DFT (r2SCAN) predicts that Bi2Zn2O7 (space group C2/m, No. 12) has a ΔEf of -0.99 eV per atom.
DFT-PBEsol gives Ga3AlTe6 (space group R-3, No. 148) a ΔEf of -0.16 eV per atom.
PET-MAD-S 1.6 (machine-learned potential) predicts that SrAl2S4 (space group I422) has a ΔEf of -1.70 eV per atom.
DFT-PBEsol predicts that PtCo8 (space group I4/mmm, No. 139) has a ΔEf of 0.00 eV per atom.
DFT (LDA) predicts that NbPd2Au (space group R-3m) (remark: doubtful: it includes the strain energy of another functional's geometry) has a ΔEf of -0.19 eV per atom.
r²SCAN+rVV10 predicts that MnLa2CaO6 (space group R-3, No. 148) has a ΔEf of -3.25 eV per atom.
DFT (LDA) gives Ga3Zn3Cd2 (space group R32, No. 155) a ΔEf of 0.12 eV per atom.
r²SCAN+D3(BJ) predicts that Hf2SSe3 (space group P3m1) has a ΔEf of -1.64 eV per atom.